First-principles data

With DFT (PBEsol), we obtain for Hf1 Li2 Ni1 S4 (P2/m) a bulk modulus of 56 GPa.

With PET-OMat-S (machine-learned potential), we obtain for Ca1 S2 Sn1 (Cmmm) a bulk modulus of 55 GPa.